Calculated properties

r2SCAN shifted to the HSE06 gap run on BaNbVO₆ (space group P3, trigonal) finished: refractive index at 589 nm (across c) = 2.23, refractive index at 589 nm (along c) = 1.98
r2SCAN+rVV10 shifted to the HSE06 gap run on Y₂OI₃ (space group C2/m, monoclinic) finished: refractive index at 589 nm (at 11° from a) = 1.41, refractive index at 589 nm (at 32° from c) = 2.49, refractive index at 589 nm (along b) = 2.52
r2SCAN+rVV10 shifted to the HSE06 gap run on Rb₂NaAsCl₆ (space group I4/m, tetragonal) finished: refractive index at 589 nm (across c) = 1.93, refractive index at 589 nm (along c) = 1.94
r2SCAN+rVV10 shifted to the HSE06 gap run on C₆H₁₄N₄O₂ (space group C2/c, monoclinic) finished: refractive index at 589 nm (nearly perpendicular to the bc plane) = 1.56, refractive index at 589 nm (along b) = 1.67, refractive index at 589 nm (at 5° from c) = 1.69
r2SCAN shifted to the HSE06 gap run on SrZnB2O5 (space group C2) finished: refractive index at 589 nm (at 29° from c) = 1.63, refractive index at 589 nm (at 21° from a) = 1.70, refractive index at 589 nm (along b) = 1.71
r2SCAN+rVV10 shifted to the HSE06 gap run on Fr₂Rb₅O₂Br₃ (space group I4/mmm, tetragonal) finished: refractive index at 589 nm (across c) = 1.70, refractive index at 589 nm (along c) = 1.88
r2SCAN+rVV10 shifted to the HSE06 gap run on Ca₅Sb₄ (space group Cmce, orthorhombic) finished: refractive index at 589 nm (along a) = 4.01, refractive index at 589 nm (along b) = 3.90, refractive index at 589 nm (along c) = 4.00
r2SCAN shifted to the HSE06 gap run on Rb₂TlPbF₆ (space group C2, monoclinic) finished: refractive index at 589 nm (at 19° from c) = 0.91, refractive index at 589 nm (along b) = 1.40, refractive index at 589 nm (at 16° from a) = 1.49